According to r2SCAN meta-GGA, AlCo2Si (Fm-3m) has a net moment of 0.31 μB/atom.